First-principles data

An inhibitor layer of trimethoxy(propyl)silane (bound by Si(nPr)(OMe)3 + H* → SiC5H13O2* + CH4O) on W native oxide, modeled as a-WO₃ with 4.1 OH/nm² (A = 1.46 nm² per cell) was studied in optB88-vdW//r²SCAN+rVV10 (remark: r2SCAN+rVV10 missed its lab check on layers' densities and losses; one patch of a glass that a learned potential made), where its θ_sat, until sites run out or further molecules gain over 1.0 eV less than the first equals 2.0 molecules per nm².

An inhibitor layer of chlorotrimethylsilane (bound by SiMe3Cl + H* → SiC3H9* + HCl) on amorphous SiO₂ with 4.1 OH per 100 Å² of surface (A = 1.45 nm² per cell) was studied in rev-vdW-DF2//r²SCAN+rVV10 (remark: r2SCAN+rVV10 missed its lab check on layers' densities and losses; one patch of a glass that a learned potential made; the slab has a lower form; this layer may not form), where its θ_sat, until sites run out or further molecules gain over 0.5 eV less than the first equals 2.8 molecules per nm².

An inhibitor layer of phenylphosphonic acid (bound by PhPO3H2 → PC6H6O3* + ½ H2) on bare Ru(0001) (1.57 nm² cell) was studied in RPBE//r²SCAN+rVV10 (remark: r2SCAN+rVV10 missed its lab check on layers' densities and losses), where its θ_sat, until sites run out or further molecules gain over 2.0 eV less than the first equals 1.9 molecules per nm².

An inhibitor layer of 1,3-diisopropylimidazol-2-ylidene (bound by IiPr → C9H15N2* + ½ H2) on W(110) (clean surface) (A = 1.48 nm² per cell) was studied in r²SCAN+rVV10 (remark: this method missed its lab check on layers' densities and losses), where its θ_sat, until sites run out or further molecules gain over 2.0 eV less than the first equals 1.3 molecules per nm².